Simulation summary

Within optB88-vdW//rev-vdW-DF2, the reaction Mo(PhEt)2* → Mo(cyclo[C(CHCH3)CHCHCHCHCH])(PhEt)* + H* on Mo(321) precovered with 9.0 NH per nm² (1.67 nm² cell, PhEt: ethylbenzene) (remark: the same calculation in rev-vdW-DF2 missed its lab check on clean surfaces' barriers; the layer rearranges into a higher form than its reference, and a lower one may exist; the search may have missed a lower arrangement of the layer; it binds differently on the clean surface) is found to have a ΔETS relative to the clean surface (gas-phase reference for both) of 5.85 eV.

Within r2SCAN-D4//ωB97X-D3(BJ), the gas-phase ligand exchange Pt(CH3)2(cod) + SiH2Cl2 → PtH(CH3)(cod) + SiHCl2CH3 (cod: 1,5-cyclooctadiene) (remark: not checked against measurements; part of the path wasn't followed, so the barrier may be higher) is found to have a TS enthalpy at 298 K relative to separated reactants (singlet pathway, step 1 of 2) of 46.0 kJ/mol.

Within HSE06 on r2SCAN geometries, an O atom (bonded to 4 Zn; 2.46 Å from the defect) at an O vacancy (charge 0; the missing O was bonded to 1 Ga and 2 Zn; nearest metals Zn at 1.3 Å, Ga at 1.6 Å, Zn at 2.2 Å, Zn at 3.4 Å and Ga at 3.4 Å) in a-Ga-Zn-O (cation ratio Ga:Zn = 1:2) (remark: such values missed their lab check; a learned potential made the glass) is found to have an oxygen-17 quadrupolar coupling C_Q of 3.91 MHz.

The ligand transfer O* + BBr3 → O-BBr2* + Br*, which hands Br to a top Hf atom (originally bonded to 6 O) on bare monoclinic HfO2(-111) (1.31 nm² cell) was studied in HSE06-D3(BJ)//r2SCAN+rVV10 (remark: not checked against measurements; a higher saddle may lie on the way), where its barrier height measured from the adsorbed state equals 0.31 eV.

Substitutional Mn in carbon (C) (Fd-3m) (charge +1, spin 1, about C3v symmetry, nucleus: Mn with 12 C at 1.77 to 2.56 Å, part of the defect and with the most spin) was studied in DFT-HSE06, where its spin-up minus spin-down electron count in the atom's Voronoi cell equals 2.262 electrons, its atomic s spin population ρs (PAW sphere) equals 0.019 electrons, its PAW-sphere p spin population of the atom equals -0.033 electrons and its d-projected spin magnetization within the atom's PAW sphere equals 2.242 electrons.

Within r2SCAN ΔSCF on r2SCAN+rVV10 geometries, a surface Ga atom (bonded to 3 N, and to F of the adsorbate; 0.1 Å below the adsorbate-free surface's top heavy atom; Ga-N 1.89 to 1.99 Å, Ga-adsorbate F 1.92 Å) beside intact adsorbed WF6 on clean GaN(101̄0) (coverage 1.01 per nm²) (remark: its lab check passed, but had no case like this; partly dissociated, with a bond stretched by over 18%) is found to have a Ga 2p3/2 binding energy shift relative to the substrate peak of 1.21 eV, an initial-state part of BE(Ga 2p3/2) − BE(substrate Ga 2p3/2) of 0.87 eV and a final-state term of ΔEB(Ga 2p3/2) relative to the substrate peak of 0.34 eV.

the decomposition of SiH₃Cl* to SiH₂Cl* + H* over silicon-terminated CoSi₂(111) with preadsorbed chlorine (9.9 atoms/nm²) (1.12 nm² cell) was studied in harmonic transition-state theory on optB88-vdW//rev-vdW-DF2 (remark: the same calculation in rev-vdW-DF2 missed its lab check on clean surfaces' barriers; the surface itself rearranges; the layer has a lower arrangement that the search missed; the layer rearranges into a higher form than its reference, and a lower one may exist; may include a further rebuilding of the surface; DFT didn't follow the whole path), where its log10 k_fwd (s⁻¹) at 200 °C equals -3.4, its log10 k_fwd (s⁻¹) at 300 °C equals -0.9 and its log10 k_fwd (s⁻¹) at 400 °C equals 1.0.

Within DFT-r2SCAN, Al,Ti-codoped polar orthorhombic (Pca2_1) Hf₀.₅Zr₀.₅O₂ with Al on 6.25% and Ti on 3.12% of the cation sites and compensating vacancies on 1.56% of the O sites (stress-free, one quasi-random Zr15Hf14Al2TiO63 cell) (remark: not checked against measurements) is found to have a mean optical dielectric constant of 4.81.

Within r2SCAN molecular dynamics, one impact of a neutral 50 eV Ar atom on Si(100)-(2×1), with one F on each dimer atom (incident at 75° from the normal, on a line that passes 0.63 Å from F 1.5 Å above the top and 1.83 Å from F 1.5 Å above the top, slab at 0 K) (remark: not checked against measurements; an atom too slow to escape was removed all the same; one trajectory, not a mean) is found to have a number of the slab's original bonds that stay broken between surviving atoms after relaxing of 2 and a number of bonds formed in the slab between the remaining atoms after relaxation of 2.

Within r2SCAN ΔSCF, a Ga–Be defect pair (Ga_Si–Be_Si) in 4H-SiC (4H polytype, charge -1, on the Si site with 4 C at 1.89 to 1.90 Å, atom: C with 2 Si at 1.83 Å, 1 Be at 1.84 Å and 1 Ga at 2.06 Å, 1.8 Å from the defect) (remark: such values missed their lab check; the ground state's spin is unsure) is found to have an initial-state contribution to the C 1s core-level shift relative to the same site in the perfect crystal of -0.32 eV.

A freestanding nanowire (growth direction [001], diameter 1.28 nm) of TiSi₂ (Fddd, no. 70) (with a the shortest axis and c the longest, 78 atoms per repeat, as Ti26Si52, 300 K, current along the wire) was studied in DFT-r2SCAN (remark: not checked against measurements; partly reconstructed from the ideal cut; magnetic here, unlike the bulk, perhaps spuriously; functionals differ widely on its moments), where its ballistic electrical conductance for a chemical potential shift of -0.2 eV equals 1.77 G₀, its ballistic electrical conductance for a chemical potential shift of -0.1 eV equals 1.63 G₀, its ballistic electrical conductance for a chemical potential shift of +0.1 eV equals 1.62 G₀ and its ballistic electrical conductance for a chemical potential shift of +0.2 eV equals 2.59 G₀.

Within DFT-r2SCAN, an O atom (bonded to 3 In and 1 Ga; to 2 In and 1 Ga without the defect; 2.56 Å from the defect) at an O vacancy holding one H (charge +1; as H on metal; the missing O was bonded to 3 In and 1 Ga; nearest metals Ga at 2.0 Å, In at 2.1 Å, In at 2.2 Å, In at 2.4 Å and In at 3.6 Å) in amorphous In-Ga oxide (In:Ga = 3:1) (remark: not checked against measurements; a learned potential made the glass; without the cell's charged background, about 0.2 eV higher per unit of positive charge; with the core hole its sign may differ) is found to have an initial-state contribution to the O 1s binding energy shift from the average over O atoms in the defect-free film of 0.07 eV and an initial-state O 1s core-level binding energy shift relative to the same atom in the defect-free structure of 0.38 eV.

Within DFT-PBEsol, the band of the O-H stretch of weakly hydrogen-bonded OH bonded to three La (the lower in wavenumber of 2 such; one mode per cell) at the reacting site before the step O-HfCl3* + H2O → O-HfCl2(OH)* + HCl (earlier: HfCl4 binds at O-H and loses Cl as HCl) on hydroxyl-terminated hexagonal La₂O₃(0001) with a surface OH density of 10.0 nm⁻² (1.2 nm² cell) (remark: not checked against measurements; one of several forms of this termination) is found to have an integrated IR absorption intensity per cell, polarised along the surface normal of 43 km/mol.

the complex of H with a Ge dangling bond (three Ge neighbors) in the vicinity of the Ge(001)/GeO₂ interface (1.5 Å into the Ge from interface 2) was studied in DFT-HSE06 (remark: one site in one model; a lower structure may be missing; not checked against measurements), where its E(products) − E(reactants) for passivation by atom exchange with molecular H₂, with εF at germanium midgap equals -0.50 eV.

substitutional Sn on the W site in amorphous W₆₄B₂₀N₁₆ (mean over sites) was studied in PBEsol on r2SCAN geometries (remark: not checked against measurements; a learned potential made the glass; only 2 sites gave a value; sites were chosen for an easy hop of the host's atom), where its vacancy binding energy, Eb, with a neighbouring W vacancy (positive if attractive) equals 0.92 eV, its vacancy exchange barrier with a neighboring W vacancy equals 0.09 eV and its vacancy-mechanism activation energy referenced to W self-diffusion, ΔEm − Eb with Eb positive for attraction equals -1.55 eV.

Os on Sn's site in rutile SnO2 (P42/mnm) (net spin 1 μB at charge +3 and 0 μB at charge +2) was studied in HISS (remark: such values missed their lab check), where its spectral width of the emission at T = 0 K (e⁻ capture, initial q = +3) equals 0.48 eV.